Calculated properties

## tetragonal IrPd$_{3}$In$_{4}$ (space group P4/mmm)
r²SCAN results
formation energy per atom: -0.46 eV/atom